gaseous RhCl2(OH), name: dichloro(hydroxo)rhodium; B2GP-PLYP-D3(BJ)//ωB97X-D3(BJ) (remark: a ground state's spin is unsure); singlet–triplet electronic energy gap (E_T − E_S) 0.19 eV
gaseous Hf(OEt)⁺, singlet, cation of: ethoxohafnium; B2GP-PLYP-D3(BJ)//ωB97X-D3(BJ); singlet–triplet electronic energy gap (E_T − E_S) 0.57 eV
gaseous SOF⁻, singlet, anion of: fluorooxosulfur; ωB97M-V//ωB97X-D3(BJ); singlet–triplet electronic energy gap (E_T − E_S) 0.56 eV
gaseous Fe(CO)2(NO)⁻, singlet, anion of: dicarbonyl(nitrosyl)iron; r²SCAN-D4//ωB97X-D3(BJ) (remark: the triplet is spin-contaminated, so the true gap may differ much; a ground state's spin is unsure); singlet–triplet electronic energy gap (E_T − E_S) -0.06 eV
gaseous IrOCl4⁺, singlet, rearranged, cation of: tetrachlorooxoiridium; r²SCAN-D4//ωB97X-D3(BJ); singlet–triplet electronic energy gap (E_T − E_S) 0.01 eV
gaseous AlO2⁺, singlet, rearranged, cation of: aluminium dioxide; PBE0-D3(BJ)//ωB97X-D3(BJ) (remark: a ground state's spin is unsure); singlet–triplet electronic energy gap (E_T − E_S) 0.18 eV
gaseous Sc(OMe), name: methoxoscandium; ωB97M-V//ωB97X-D3(BJ); singlet–triplet electronic energy gap (E_T − E_S) 0.39 eV
gaseous Ru(NMe2)3⁻, singlet, anion of: tris(dimethylamido)ruthenium; ωB97M-V//ωB97X-D3(BJ); singlet–triplet electronic energy gap (E_T − E_S) 0.52 eV